Calculated properties

DFT-r2SCAN predicts that Ni2MoO6 (P42/mnm) has a largest local spin magnetic moment μ_spin of 1.040 μB.